Task: estimate the rev-vdW-DF2 on r²SCAN+rVV10 geometries result for the reaction In-O + NH3 → In-NH2 + H-O of one molecule with one In-O bond in amorphous-phase InGaZnO4 (single 2.09 Å bond chosen for low ETS, 5 O around the attacked In, 1 Zn and 2 In around the leaving O, whose other bonds make 93° and 132° with this one) (remark: not checked against measurements; a learned potential made the glass; other bonds change too; the search is unsure in glasses with a metal; includes a lasting rearrangement of the glass).
Answer: energy of the molecule beside the bond before it reacts (relative to the free gas and the empty glass) 0.41 eV

Task: estimate the rev-vdW-DF2 on r²SCAN+rVV10 geometries result for the reaction Si-H + HCl → Si-Cl + H2 of one molecule with one Si-H bond in a-Si:H (10% H, H12Si108 cell) (reacting bond 1.49 Å long, chosen for a low transition-state energy, attacked atom Si bonded to H (1.49 Å) and three Si (2.34, 2.36, 2.37 Å), leaving atom H bonded to 1 Si) (remark: not checked against measurements; a learned potential made the glass; some cells of the glass have a lower form).
Answer: energy of the molecule beside the bond before it reacts (relative to the free gas and the empty glass) -0.46 eV

Q: What does PBE0-D3(BJ) on r²SCAN+rVV10 geometries give for the reaction Si-O + H2S → Si-SH + H-O of one molecule with one Si-O bond in borophosphosilicate glass with a 3:2:14 molar ratio of boron to phosphorus to silicon (model composition Si28B6P4O75) (one bond chosen as representative, 1.61 Å long, coordination 4 O at the attacked Si and 2 Si at the leaving O, angle at that O 150°) (remark: not checked against measurements; the glass is a bond-switching model)?
A: The energy of the molecule beside the bond before it reacts (relative to the free gas and the empty glass) is -0.35 eV.

Task: estimate the r²SCAN on r²SCAN+rVV10 geometries result for the reaction Si-O + HCl → Si-Cl + H-O of one molecule with one Si-O bond in densified a-SiO2 (one bond selected for low ETS, r = 1.64 Å, CN(attacked Si) = 4 O, CN(leaving O) = 2 Si, θ(Si–O–Si) = 133°) (remark: not checked against measurements; the glass is a bond-switching model).
Answer: energy of the molecule beside the bond before it reacts (relative to the free gas and the empty glass) 0.32 eV

Task: estimate the PBE0-D3(BJ) on r²SCAN+rVV10 geometries result for the reaction Si-CH3 + HBr → Si-Br + CH4 of one molecule with one Si-CH3 bond in organosilicate glass (SiCOH) with one methyl group to each Si (modelled as Si22C22O33H66) (at one 1.84 Å bond picked for a low transition state, with the attacked Si bonded to 3 O and 1 C, and the leaving C to 3 H and 1 Si at angles of 111°, 111° and 112° to the bond) (remark: not checked against measurements; the glass is a bond-switching model).
Answer: energy of the molecule beside the bond before it reacts (relative to the free gas and the empty glass) -0.51 eV

Q: What does r²SCAN on r²SCAN+rVV10 geometries give for the reaction Ge-Se + HCl → Ge-Cl + H-Se of one molecule with one Ge-Se bond in amorphous-phase GeSe (one typical site, bond length 2.4 Å, attacked Ge bound to 2 Se and 2 Ge, leaving Se bound to 2 Ge with a bond angle of 96°) (remark: not checked against measurements; a learned potential made the glass)?
A: The energy of the molecule beside the bond before it reacts (relative to the free gas and the empty glass) is 0.33 eV.

Q: What does r²SCAN+rVV10 give for the reaction Si-CH3 + CH3OH → Si-OCH3 + CH4 of one molecule with one Si-CH3 bond in organosilicate glass (SiCOH) with one methyl group to three Si (modelled as Si30C10O55H30) (at one 1.84 Å bond picked as typical, with the attacked Si bonded to 3 O and 1 C, and the leaving C to 3 H and 1 Si at angles of 109°, 111° and 112° to the bond) (remark: not checked against measurements; the glass is a bond-switching model)?
A: The energy of the molecule beside the bond before it reacts (relative to the free gas and the empty glass) is -0.41 eV.

Q: What does r²SCAN on r²SCAN+rVV10 geometries give for the reaction Si-OH + HBr → Si-Br + H2O of one molecule with one Si-OH bond in SiO2 glass with six Si atoms per OH group (represented by Si36O75H6) (for one reaction site picked to give a low-energy transition state, where O joining 1 H and 1 Si at 124° is displaced from Si bonded to 4 O, breaking a 1.62 Å bond) (remark: not checked against measurements; the glass is a bond-switching model)?
A: The energy of the molecule beside the bond before it reacts (relative to the free gas and the empty glass) is 0.23 eV.